DFT results

Compound; Case; Functional; Result
Si₂Cl₆ adsorbed on Ni-terminated δ-Ni₂Si(100) (axes b < a < c) precovered with 3.8 CO per nm²; supercell area of 1.05 nm²; rev-vdW-DF2; "longest Cl-Si bond length within the adsorbate 2.06 Å; Si-Si bond length within the adsorbate 2.37 Å"
SiHCl₃ on Mo₃Si(110) with Si termination and an Cl precoverage of 8.9 per nm²; supercell area of 1.35 nm²; rev-vdW-DF2; "longest Cl-Si bond length within the adsorbate 2.05 Å; Si-H bond length within the adsorbate 1.48 Å"
SiCl4 adsorbed on Si-terminated NiSi2(111) precovered with 15.6 Si per nm²; 1.15 nm² cell; rev-vdW-DF2; longest Cl-Si bond length within the adsorbate 2.04 Å
adsorbed SiCl₄ on the Si-terminated (101̄2) surface of TaSi₂ at a preadsorbed Si coverage of 11.8 atoms nm⁻²; supercell area of 1.53 nm²; rev-vdW-DF2; longest Cl-Si bond length within the adsorbate 2.04 Å